Computed values

vdW-DF3-opt1 predicts that PbSrBa₂Se₄ in P2/m, no. 10 has an atomic volume of 32 Å^3/atom.